DFT results

YCuZn₄ (Pmma); DFT-r2SCAN; Im ε_inter at ħω = 0.5 eV 79; Im ε_inter at ħω = 0.75 eV 43; Im ε_inter at ħω = 1 eV 29; Im ε_inter at ħω = 1.25 eV 22; Im ε_inter at ħω = 1.5 eV 21; Im ε_inter at ħω = 2 eV 23
Cr₂As (P-62m); DFT-r2SCAN; Im ε_inter at ħω = 3 eV 14; Im ε_inter at ħω = 5 eV 8.9